DFT results

According to B3LYP-D4/C-PCM, the second saddle point on the path by which water cleaves the Si–Ge bond of the SiGe model compound SiH₂(GeH₃)-GeH₃ in aqueous solution (3 further explicit waters, in pure water, associative path; at this point: Si-Ge breaks) has a length of the Si–Ge bond to the leaving group of 2.982 angstrom and an unsigned wavenumber of the imaginary mode of 84 cm-1.